Computed values

We ran r²SCAN on TiTa₃C (Pmn2₁) and found that its density is 12.96 g/cc, its energy relative to competing phases is 85 meV per atom, its E_coh per atom is 7.59 eV per atom and its DOS(EF) is 0.86 per eV per atom.